Within r2SCAN+U, MoBaKF₆ (space group P3̄1c) is found to have a m(Mo) of 1.74 μ_B and a m(F) of 0.03 μ_B. Sc₃PuB₄O₁₂ (space group C2) was studied in r²SCAN, where its m(Pu) equals 4.47 μ_B. Within r²SCAN, Pt₂PdFe (space group P4/mmm) is found to have a m(Fe) of 3.36 μ_B, a m(Pd) of 0.19 μ_B and a m(Pt) of 0.35 μ_B. Sc2Co3Ni (space group P63/mmc) was studied in r²SCAN, where its m(Sc) equals -0.33 μ_B, its m(Co) equals 1.58 μ_B and its m(Ni) equals 0.23 μ_B. MnCmSe₃ (space group Cmcm) was studied in r²SCAN, where its m(Mn) equals 3.99 μ_B and its local magnetic moment on Cm equals 6.80 μ_B. Within r2SCAN+U+rVV10, V₂NiF₁₂ (space group P1̄) is found to have a m(Ni) of 1.75 μ_B. Ni₃Li₂SbO₈ (space group R3̄) was studied in r2SCAN+U, where its m(Ni) equals 0.99 μ_B. Within r²SCAN, Pt₆Ni₂Co (space group Fmmm) is found to have a m(Co) of 2.28 μ_B and a m(Ni) of 1.06 μ_B. Mn3Cr3Te8 (space group R-3m) was studied in r2SCAN+rVV10, where its m(Cr) equals 3.29 μ_B. CaEuCu2Sb2 (space group P-3m1) was studied in r²SCAN, where its m(Eu) equals 6.88 μ_B. Within r²SCAN, Pt₆IrCo₅ (space group Immm) is found to have a m(Ir) of 0.73 μ_B. Within r2SCAN+U, PaNiCd₂O₆ (space group C2/m) is found to have a m(Ni) of 1.01 μ_B.